Simulation summary

Compound & Space group & Method & Surface energy per unit area [J/m²] \\
\hline
TiSi2 (151) & Cmmm, orthorhombic & r2SCAN & 1.31 \\